Computed values

Formula, System, Method, Remark, Segregation energy from the film's middle (negative if favorable) [eV per Gd]
free-standing (111) slab of polar orthorhombic (Pca21) HfO2 with 6 cation layers, "polarization along c, 1 OH⁻ added on the face P points toward and 1 H⁺ on the face it points away from, 2 Gd replacing Hf with 1 O vacancy per 45 Å² cell, dopants in the first cation layer of the face P points away from", r2SCAN on r2SCAN+rVV10 geometries, the same calculation in r2SCAN+rVV10 missed its lab check; includes a lasting rearrangement of the host; the doped film is only metastable with the dopants in the middle, -0.811